Within r2SCAN+rVV10, the reaction Al(CH3)2* → AlCH3* + CH3* (decomposition of an adsorbed fragment; the group's CH3 moves to a surface Si atom that is three or more bonds from its site, and its Al atom bonds to a surface Si atom that is two bonds from its site) at the two atoms of one dimer (Si-Al(CH3)2 and Si-CH3) on otherwise clean Si(001)-(2×1) surface (2.36 nm² surface cell) (remark: not checked against measurements; a state with two lone dangling bonds may have a lower, spin-polarized form; the surface rearranged as it relaxed) is found to have a reaction energy of -1.13 eV.
Within r2SCAN+rVV10//rev-vdW-DF2, H transfer from adsorbed cyclo[CH2CH2CH2CHCHCH] to the Co(0001) surface to form adsorbed chd (chd: 1,3-cyclohexadiene) (remark: not checked against measurements) is found to have a reaction energy (each species adsorbed separately) of -0.25 eV.
Within optB88-vdW//rev-vdW-DF2, the reaction Mo(Cp)* + O* → Mo* + cyclo[CH(O)CHCHCHCH]* on Mo(321) (remark: this method puts whole depositions too far uphill) is found to have a reaction energy (each species adsorbed separately) of 1.59 eV.
Within optB88-vdW//rev-vdW-DF2, the reaction Ni(tmeda)Cl2* → Ni(CH3N(CH2)CH2CH2N(CH3)CH3)Cl2* + H* on Al/Ni-terminated NiAl(110) (tmeda: tetramethylethylenediamine) (remark: this method puts whole depositions too far uphill) is found to have a reaction energy (each species adsorbed separately) of -0.12 eV.
Within r2SCAN+rVV10, the reaction O-H* + Ru(EtCp)2 → O-Ru(EtCp)* + EtCpH (Ru(EtCp)2 = bis(ethylcyclopentadienyl)ruthenium) on β-phase Si3N4(0001) covered by 6.0 OH and 6.0 NH per nm² (1.50 nm² supercell) (remark: not checked against measurements; the slab has a lower form) is found to have a reaction energy (from the separated reactants to the adsorbed products) of 0.62 eV, a reaction energy (from the separated reactants to the separated products) of 2.06 eV, a reaction energy (from the separated reactants to the separated products, with the surface annealed) of 1.89 eV and a desorption energy of the gaseous product of 1.43 eV.
the reaction CH3NCH* → CH3N* + CH* on Al-terminated θ-CuAl2(001) was studied in RPBE//rev-vdW-DF2 (remark: not checked against measurements), where its reaction energy (each species adsorbed separately) equals -1.19 eV.
Within optB88-vdW//rev-vdW-DF2, the bond scission of adsorbed SiI3CH3 that gives CH3* and SiI3* on Si-terminated WSi2(112) with the tetragonal crystal structure (remark: not checked against measurements) is found to have a reaction energy (each species adsorbed separately) of -1.32 eV.
The reaction Hf(NMe2)4 → Hf(NMe2)3* + NMe2* (Hf(NMe2)4 = tetrakis(dimethylamido)hafnium) at a full inhibitor layer of acetylacetone (enol) (bound by Hacac → C5H7O2* + ½ H2; 2.4 per nm²) on bare Pt(111) slab (1.67 nm² supercell) was studied in rev-vdW-DF2//r2SCAN+rVV10 (remark: not checked against measurements; other bonds change too; the inhibitors move aside, over an unknown barrier), where its reaction energy (from the separated reactants to the adsorbed products) equals -0.03 eV.
Within optB88-vdW//r2SCAN+rVV10, the reaction [C4H10O3P]H* + Hf(NEtMe)4 → [C4H10O3P]Hf(NEtMe)3* + HNEtMe (Hf(NEtMe)4 = tetrakis(ethylmethylamido)hafnium) at a full inhibitor layer of butylphosphonic acid (bound by BuPO3H2 → PC4H10O3* + ½ H2; 5.4 per nm²), less one molecule per cell, on bare W(110) (1.48 nm² cell) (remark: not checked against measurements; a chelated product may be lower; a product has no bond to the surface, and might desorb; the reference layer relaxed to a lower form) is found to have a reaction energy (from the separated reactants to the adsorbed products) of -0.21 eV.
the reaction Ta(CH3)2NCl2* + H* → Ta(CH3)NCl2* + CH4* on N-terminated ε-TaN(10-11) was studied in RPBE//rev-vdW-DF2 (remark: this method puts whole depositions too far uphill), where its reaction energy (each species adsorbed separately) equals -0.42 eV.
the decomposition of chemisorbed or physisorbed SiCl3CH3 to surface-bound SiCl2CH3 and Cl on Co/Si-terminated CoSi(100) was studied in optB88-vdW//rev-vdW-DF2 (remark: not checked against measurements; an adsorbed state has a lower form, perhaps behind a barrier), where its reaction energy (each species adsorbed separately) equals -0.89 eV.
The reaction Mo(NMe2)3* + H2 → MoH(NMe2)2* + HNMe2 on amorphous SiO2 with 4.1 OH per nm², carrying the product of O-H* + Mo(NMe2)4 → O-Mo(NMe2)3* + HNMe2 (1.45 nm² cell) was studied in optB88-vdW//r2SCAN+rVV10 (remark: not checked against measurements; one patch of a glass that a learned potential made; the slab has a lower form), where its reaction energy (from the separated reactants to the adsorbed products) equals 0.27 eV.
Within RPBE//rev-vdW-DF2, the reaction Al(MeCp)* → Al* + (MeCp)* on Al/Sc-terminated Al3Sc(111) (remark: this method puts whole depositions too far uphill) is found to have a reaction energy (each species adsorbed separately) of 0.06 eV.
The reaction MoF6 → MoF5* + F* on bare Ru(0001) (1.01 nm² cell) was studied in RPBE//r2SCAN+rVV10 (remark: not checked against measurements), where its reaction energy (from the separated reactants to the adsorbed products, with the surface annealed) equals -0.40 eV.
The reaction BH2* → BH* + H* (decomposition of an adsorbed fragment; the group's H moves to a surface C atom that is bonded to its site) at two bonded surface atoms (Si-BH2 and bare C) on 4H-SiC(11-20) that is otherwise covered with H (1.07 nm² surface cell) was studied in ωB97M-V//r2SCAN+rVV10 with a CCSD(T) cluster correction (remark: not checked against measurements; other bonds change too; the initial surface has a lower form; the surface rearranged as it relaxed), where its reaction energy equals -0.07 eV.
Within optB88-vdW//rev-vdW-DF2, the bond scission of adsorbed CH3O that gives CH3* and O* on iridium (111) (remark: not checked against measurements) is found to have a reaction energy (each species adsorbed separately) of -0.45 eV.